Computed values

With HSE06 hybrid DFT, we obtain for Pca2₁ ZrO$_2$ with 18.8% Ce on the cation sites (stress-free, one quasi-random Zr26Ce6O64 cell) an average clamped static dielectric constant of 30.2, a static dielectric constant along the long a axis at fixed strain of 23.4, a clamped static relative permittivity along b of 30.2 and a static k value along the polar c axis at fixed strain of 37.0.
Calculations on HfO$_2$ with the monoclinic P21/c structure, Co acceptors on 6.25% of the cation sublattice, O-site vacancies (3.12%) providing charge compensation (stress-free, one quasi-random Hf30Co2O62 cell) with r2SCAN meta-GGA yield an average clamped static dielectric constant of 17.2, a lowest principal clamped static permittivity ε^S of 14.6, an ε$_2$^S (static, ε$_1$^S ≤ ε$_2$^S ≤ ε$_3$^S, principal values) of 18.1 and a largest principal static dielectric constant at fixed strain of 18.9.
Calculations on HfO$_2$ with the monoclinic P21/c structure, Sc acceptors on 6.25% of the cation sublattice, O-site vacancies (1.56%) providing charge compensation (stress-free, one quasi-random Hf30Sc2O63 cell) with r2SCAN+rVV10 yield an average clamped static dielectric constant of 17.1, a lowest principal clamped static permittivity ε^S of 14.3, an ε$_2$^S (static, ε$_1$^S ≤ ε$_2$^S ≤ ε$_3$^S, principal values) of 17.7 and a largest principal static dielectric constant at fixed strain of 19.1.
Calculations on Mg/Ta-substituted BaTiO$_3$ in the perovskite structure (1 Ti-site Mg and 2 Ti-site Ta per 8 f.u.) (lowest arrangement found, stress-free, space group Cm, pseudocubic axes a ≤ b ≤ c, single domain at 0 K and fixed strain) with DFT-LDA (remark: the same calculation in r2SCAN+rVV10 missed its lab check; the cell is polar, so this may be a frozen ferroelectric's response) yield a mean static dielectric constant ε$_0$ of 71.6, a total (electronic + ionic) dielectric constant along a of 76.9, a static dielectric constant along b of 76.9 and a static permittivity ε$_c$ of 61.0.
Calculations on Pca2₁ HfO$_2$ with 12.5% Ce on the cation sites (stress-free, one quasi-random Hf28Ce4O64 cell) with r2SCAN meta-GGA yield an average clamped static dielectric constant of 24.3, a static dielectric constant along the long a axis at fixed strain of 21.3, a clamped static relative permittivity along b of 25.9 and a static k value along the polar c axis at fixed strain of 25.6.
With r2SCAN+rVV10 with PBEsol's Born charges and ε∞, we obtain for a superlattice of alternating rutile TiO$_2$ and GeO$_2$ layers in the (110) orientation (1 and 3 cation planes in turn, stress-free, space group Pmmm, the ideal rutile cell's axes a ≤ b, single domain at 0 K and fixed strain) (remark: this method missed its lab check; functionals disagree on whether it's polar; undoped rutile TiO2 comes out much too soft) a mean static dielectric constant ε$_0$ of 75.6, a cross-plane static dielectric constant κ of 18.4, a total (electronic + ionic) dielectric constant along a of 22.4, a static dielectric constant along b of 22.4 and a static permittivity ε$_c$ of 182.
With DFT-LDA, we obtain for m-phase Hf$_{0.5}$Zr$_{0.5}$O$_2$ (P21/c) containing lutetium at 12.5% and niobium at 12.5% of all cations (stress-free, one quasi-random Hf12Zr12Lu4Nb4O64 cell) an average clamped static dielectric constant of 19.7, a lowest principal clamped static permittivity ε^S of 15.8, an ε$_2$^S (static, ε$_1$^S ≤ ε$_2$^S ≤ ε$_3$^S, principal values) of 20.6 and a largest principal static dielectric constant at fixed strain of 22.7.
With DFT-LDA, we obtain for a tetragonal (P42/nmc) HfO$_2$ supercell with 6.25 Al atoms per 100 cation sites and 1.56 compensating vacancies per 100 O sites, with the dopants filling consecutive cation planes stacked along [001] of the polar phase (stress-free, Hf30Al2O63 cell) (remark: the same calculation in r2SCAN+rVV10 missed its lab check; the tetragonal cell is distorted, and is tetragonal only on average) an average clamped static dielectric constant of 26.7, a lowest principal clamped static permittivity ε^S of 19.6, an ε$_2$^S (static, ε$_1$^S ≤ ε$_2$^S ≤ ε$_3$^S, principal values) of 29.6 and a largest principal static dielectric constant at fixed strain of 31.0.
Calculations on TiO$_2$ (anatase, 8 f.u. cell, 3 Zr in place of Ti) (one quasi-random cell, stress-free, space group P2, the ideal anatase cell's axes a ≤ b, single domain at 0 K and fixed strain) with DFT (PBEsol) (remark: the same calculation in r2SCAN+rVV10 missed its lab check; a very soft mode makes the permittivity uncertain along one axis; the cell is polar, so this may be a frozen ferroelectric's response) yield a mean static dielectric constant ε$_0$ of 84.1, a total (electronic + ionic) dielectric constant along a of 110, a static dielectric constant along b of 110 and a static permittivity ε$_c$ of 32.0.
Calculations on BaTiO$_3$ perovskite ((001) film at 0% biaxial strain, space group R3m, pseudocubic axes a ≤ b, single domain at 0 K and fixed strain) with DFT-LDA (remark: the same calculation in r2SCAN+rVV10 missed its lab check; the cell is polar, so this may be a frozen ferroelectric's response) yield a mean static dielectric constant ε$_0$ of 90.0, a static dielectric constant ε$_s$ normal to the film plane of 90.6, a total (electronic + ionic) dielectric constant along a of 89.7, a static dielectric constant along b of 89.7 and a static permittivity ε$_c$ of 90.5.
With HSE06 hybrid DFT, we obtain for HfO$_2$ with the monoclinic P21/c structure, Cr acceptors on 12.5% of the cation sublattice, O-site vacancies (3.12%) providing charge compensation (stress-free, one quasi-random Hf28Cr4O62 cell) an average clamped static dielectric constant of 16.3, a lowest principal clamped static permittivity ε^S of 14.1, an ε$_2$^S (static, ε$_1$^S ≤ ε$_2$^S ≤ ε$_3$^S, principal values) of 16.8 and a largest principal static dielectric constant at fixed strain of 17.9.
Calculations on rutile TiO2 ((100) film at +3% biaxial strain, space group Pnn2, the ideal rutile cell's axes, single domain at 0 K and fixed strain) with DFT (PBEsol) (remark: the same calculation in r2SCAN+rVV10 missed its lab check; the cell is polar, so this may be a frozen ferroelectric's response; undoped rutile TiO2 comes out much too soft) yield a mean static dielectric constant ε$_0$ of 118, a static dielectric constant ε$_s$ normal to the film plane of 104, a total (electronic + ionic) dielectric constant along a of 104, a static dielectric constant along b of 165 and a static permittivity ε$_c$ of 84.5.
With DFT-LDA, we obtain for polar orthorhombic (Pca21) ZrO2 with Er on 6.25% of the cation sites and compensating vacancies on 1.56% of the O sites ((111) film at 0% biaxial strain, one quasi-random Zr30Er2O63 cell) (remark: not checked against measurements) an average clamped static dielectric constant of 25.0, an out-of-plane static dielectric constant at fixed strain of 24.8, a one third of the trace of the optical dielectric tensor of 5.41, a static dielectric constant along the long a axis at fixed strain of 21.0, a clamped static relative permittivity along b of 26.3 and a static k value along the polar c axis at fixed strain of 27.6.
With DFT (PBEsol), we obtain for monoclinic (P21/c) HfO2 with Sn on 25% of the cation sites (stress-free, one quasi-random Hf24Sn8O64 cell) an average clamped static dielectric constant of 19.2, a lowest principal clamped static permittivity ε^S of 15.1, an ε$_2$^S (static, ε$_1$^S ≤ ε$_2$^S ≤ ε$_3$^S, principal values) of 19.1 and a largest principal static dielectric constant at fixed strain of 23.3.
With DFT (PBEsol), we obtain for Mg-doped tetragonal (P42/nmc) Hf$_{0.5}$Zr$_{0.5}$O$_2$ with Mg on 6.25% of cation sites and compensating vacancies on 3.12% of O sites (clamped to the polar phase's (111) plane at 0% biaxial strain, in its own lowest orientation, one quasi-random Hf15Zr15Mg2O62 cell) (remark: the same calculation in r2SCAN+rVV10 missed its lab check; the tetragonal cell is distorted, and is tetragonal only on average) an average clamped static dielectric constant of 34.4, a static permittivity normal to the film at fixed strain, with its fourfold axis at about 55° to the film's normal of 33.7, a lowest principal clamped static permittivity ε^S of 21.9, an ε$_2$^S (static, ε$_1$^S ≤ ε$_2$^S ≤ ε$_3$^S, principal values) of 35.9 and a largest principal static dielectric constant at fixed strain of 45.3.
With r2SCAN+rVV10, we obtain for polar orthorhombic (Pca21) Hf$_{0.5}$Zr$_{0.5}$O$_2$ with Mn on 3.12% of the cation sites and compensating vacancies on 1.56% of the O sites (stress-free, one quasi-random Zr16Hf15MnO63 cell) an average clamped static dielectric constant of 22.9, a static dielectric constant along the long a axis at fixed strain of 20.0, a clamped static relative permittivity along b of 24.2 and a static k value along the polar c axis at fixed strain of 24.5.
Calculations on m-phase ZrO$_2$ (P21/c) containing yttrium at 6.25% and tantalum at 6.25% of all cations (clamped to the polar phase's (001) plane at -2% biaxial strain, in its own lowest orientation, one quasi-random Zr28Y2Ta2O64 cell) with DFT (PBEsol) (remark: not checked against measurements) yield an average clamped static dielectric constant of 19.9, an out-of-plane static dielectric constant (constant strain, long axis parallel to the film normal, twofold axis perpendicular to it) of 16.6, a one third of the trace of the optical dielectric tensor of 5.33, a lowest principal clamped static permittivity ε^S of 16.4, an ε$_2$^S (static, ε$_1$^S ≤ ε$_2$^S ≤ ε$_3$^S, principal values) of 21.0 and a largest principal static dielectric constant at fixed strain of 22.1.
Calculations on P21/c-phase HfO$_2$ with 6.25% of cation sites La, 6.25% of cation sites Y and 3.12% of O sites vacant to compensate charge (stress-free, one quasi-random Hf28La2Y2O62 cell) with r2SCAN meta-GGA yield an average clamped static dielectric constant of 19.0, a lowest principal clamped static permittivity ε^S of 16.2, an ε$_2$^S (static, ε$_1$^S ≤ ε$_2$^S ≤ ε$_3$^S, principal values) of 19.7 and a largest principal static dielectric constant at fixed strain of 21.0.
Calculations on Ruddlesden-Popper Ca3Ti2O7 ((001) film at +2% biaxial strain, space group Cmc21, the ideal Ruddlesden-Popper cell's axes a ≤ b, single domain at 0 K and fixed strain) with DFT (PBEsol) (remark: the same calculation in r2SCAN+rVV10 missed its lab check; the cell is polar, so this may be a frozen ferroelectric's response) yield a mean static dielectric constant ε$_0$ of 45.4, a static dielectric constant ε$_s$ normal to the film plane of 23.2, a total (electronic + ionic) dielectric constant along a of 56.5, a static dielectric constant along b of 56.5 and a static permittivity ε$_c$ of 23.2.
Calculations on polar orthorhombic Hf$_{0.5}$Zr$_{0.5}$O$_2$ (S.G. 29, Pca21), 3.12% O site vacancies, uncompensated ((111) film at +2% biaxial strain, one quasi-random Hf16Zr16O62 cell) with DFT (PBEsol) (remark: not checked against measurements) yield an average clamped static dielectric constant of 26.6, an out-of-plane static dielectric constant at fixed strain of 24.9, a one third of the trace of the optical dielectric tensor of 5.80, a static dielectric constant along the long a axis at fixed strain of 23.1, a clamped static relative permittivity along b of 29.2 and a static k value along the polar c axis at fixed strain of 27.6.
Calculations on polar orthorhombic (Pca21) HfO$_2$ with Y on 12.5% of the cation sites and compensating vacancies on 3.12% of the O sites (stress-free, one quasi-random Hf28Y4O62 cell) with HSE06 hybrid DFT yield an average clamped static dielectric constant of 21.8, a static dielectric constant along the long a axis at fixed strain of 18.7, a clamped static relative permittivity along b of 21.9 and a static k value along the polar c axis at fixed strain of 24.6.
Calculations on ZrO$_2$ in the tetragonal P42/nmc phase (clamped to the polar phase's (001) plane at 0% biaxial strain, in its own lowest orientation) with r2SCAN meta-GGA (remark: the same calculation in r2SCAN+rVV10 missed its lab check) yield an average clamped static dielectric constant of 59.6, a static permittivity normal to the film at fixed strain, with its fourfold axis in the film's plane of 81.7, a lowest principal clamped static permittivity ε^S of 17.7, an ε$_2$^S (static, ε$_1$^S ≤ ε$_2$^S ≤ ε$_3$^S, principal values) of 79.5 and a largest principal static dielectric constant at fixed strain of 81.7.
Calculations on Ge-doped m-ZrO$_2$ (P21/c), 3.12 cat% Ge (stress-free, one quasi-random Zr31GeO64 cell) with DFT-LDA yield an average clamped static dielectric constant of 19.5, a lowest principal clamped static permittivity ε^S of 16.1, an ε$_2$^S (static, ε$_1$^S ≤ ε$_2$^S ≤ ε$_3$^S, principal values) of 20.1 and a largest principal static dielectric constant at fixed strain of 22.2.
Calculations on defective monoclinic Hf$_{0.5}$Zr$_{0.5}$O$_2$ (P21/c) containing non-charge-compensated O vacancies, 1.56% of O sites (clamped to the polar phase's (001) plane at 0% biaxial strain, in its own lowest orientation, one quasi-random Hf16Zr16O63 cell) with DFT-LDA (remark: not checked against measurements) yield an average clamped static dielectric constant of 18.5, an out-of-plane static dielectric constant (constant strain, long axis parallel to the film normal, twofold axis perpendicular to it) of 15.2, a one third of the trace of the optical dielectric tensor of 5.38, a lowest principal clamped static permittivity ε^S of 14.9, an ε$_2$^S (static, ε$_1$^S ≤ ε$_2$^S ≤ ε$_3$^S, principal values) of 19.6 and a largest principal static dielectric constant at fixed strain of 21.0.
With r2SCAN+rVV10, we obtain for Sc-doped tetragonal (P42/nmc) Hf$_{0.5}$Zr$_{0.5}$O$_2$ with Sc on 12.5% of cation sites and compensating vacancies on 3.12% of O sites (clamped to the polar phase's (001) plane at -2% biaxial strain, in its own lowest orientation, one quasi-random Hf14Zr14Sc4O62 cell) (remark: this method missed its lab check) an average clamped static dielectric constant of 38.3, a through-thickness static dielectric constant κ at constant strain, for a film with its fourfold axis along the normal of 19.7, a lowest principal clamped static permittivity ε^S of 19.7, an ε$_2$^S (static, ε$_1$^S ≤ ε$_2$^S ≤ ε$_3$^S, principal values) of 41.0 and a largest principal static dielectric constant at fixed strain of 54.1.
Calculations on Pca2₁ Hf$_{0.5}$Zr$_{0.5}$O$_2$ with 6.25% Si on the cation sites (stress-free, one quasi-random Hf15Zr15Si2O64 cell) with r2SCAN meta-GGA yield an average clamped static dielectric constant of 26.2, a static dielectric constant along the long a axis at fixed strain of 19.3, a clamped static relative permittivity along b of 28.8 and a static k value along the polar c axis at fixed strain of 30.4.
With r2SCAN meta-GGA, we obtain for polar orthorhombic (Pca21) ZrO$_2$ with Ba on 3.12% of the cation sites and compensating vacancies on 1.56% of the O sites ((111) film at -2% biaxial strain, one quasi-random Zr31BaO63 cell) (remark: not checked against measurements) an average clamped static dielectric constant of 25.0, an out-of-plane static dielectric constant at fixed strain of 26.6, a one third of the trace of the optical dielectric tensor of 5.02, a static dielectric constant along the long a axis at fixed strain of 21.4, a clamped static relative permittivity along b of 25.4 and a static k value along the polar c axis at fixed strain of 28.3.
Calculations on rutile TiO2 with 1 Sr for Ti and 2 interstitial H in 16 formula units (lowest arrangement found, stress-free, space group P1, the ideal rutile cell's axes a ≤ b, single domain at 0 K and fixed strain) with DFT-LDA (remark: the same calculation in r2SCAN+rVV10 missed its lab check; the rutile cell can't hold a distortion that may lower it; undoped rutile TiO2 comes out much too soft) yield a mean static dielectric constant ε$_0$ of 110, a total (electronic + ionic) dielectric constant along a of 97.7, a static dielectric constant along b of 93.2 and a static permittivity ε$_c$ of 138.
With DFT (PBEsol), we obtain for the 8-formula-unit CaTiO$_3$ perovskite supercell with 1 Mg substituted for Ti and 2 La for Ca (lowest arrangement found, stress-free, space group P1, pseudocubic axes a ≤ b ≤ c, single domain at 0 K and fixed strain) (remark: the same calculation in r2SCAN+rVV10 missed its lab check; the perovskite cell's tilts and polarity may come from its cation order; functionals disagree on how polar it is; the cell is polar, so this may be a frozen ferroelectric's response; r2SCAN+rVV10 overestimates undoped CaTiO3's permittivity) a mean static dielectric constant ε$_0$ of 122, a total (electronic + ionic) dielectric constant along a of 198, a static dielectric constant along b of 86.6 and a static permittivity ε$_c$ of 81.8.
Calculations on t-ZrO$_2$ (space group P42/nmc) co-doped with 3.12% Al and 3.12% Sc on cation sites plus 1.56% compensating V_O per O site (stress-free, one quasi-random Zr30AlScO63 cell) with DFT-LDA (remark: the same calculation in r2SCAN+rVV10 missed its lab check) yield an average clamped static dielectric constant of 36.3, a lowest principal clamped static permittivity ε^S of 23.5, an ε$_2$^S (static, ε$_1$^S ≤ ε$_2$^S ≤ ε$_3$^S, principal values) of 40.2 and a largest principal static dielectric constant at fixed strain of 45.1.
With r2SCAN meta-GGA, we obtain for ZrO$_2$ with the monoclinic P21/c structure, Ga acceptors on 6.25% of the cation sublattice, O-site vacancies (1.56%) providing charge compensation (clamped to the polar phase's (001) plane at +1% biaxial strain, in its own lowest orientation, one quasi-random Zr30Ga2O63 cell) (remark: not checked against measurements) an average clamped static dielectric constant of 19.5, a static out-of-plane κ at fixed strain, long and twofold axes in the film plane of 22.3, a one third of the trace of the optical dielectric tensor of 4.77, a lowest principal clamped static permittivity ε^S of 16.4, an ε$_2$^S (static, ε$_1$^S ≤ ε$_2$^S ≤ ε$_3$^S, principal values) of 19.6 and a largest principal static dielectric constant at fixed strain of 22.5.
Calculations on t-Hf$_{0.5}$Zr$_{0.5}$O$_2$ (space group P42/nmc) co-doped with 3.12% Y and 3.12% Sc on cation sites plus 1.56% compensating V_O per O site (stress-free, one quasi-random Hf15Zr15YScO63 cell) with HSE06 hybrid DFT (remark: the same calculation in r2SCAN+rVV10 missed its lab check) yield an average clamped static dielectric constant of 55.5, a lowest principal clamped static permittivity ε^S of 19.2, an ε$_2$^S (static, ε$_1$^S ≤ ε$_2$^S ≤ ε$_3$^S, principal values) of 71.5 and a largest principal static dielectric constant at fixed strain of 75.9.